ZnBe4S5 [I-4] (temperature: 300, bands: hse06, carriers: holes, doping: 19) was studied in AMSET (r²SCAN's bands fitted to HSE06's, with spin-orbit coupling), where its POP share of the total hole scattering rate at room temperature (pure crystal) equals 78 %, its hole POP scattering rate at room temperature (undoped crystal) equals 29.9 per ps and its p-type Seebeck coefficient S (10¹⁹ cm⁻³, 300 K, AMSET) equals 356 μV K⁻¹.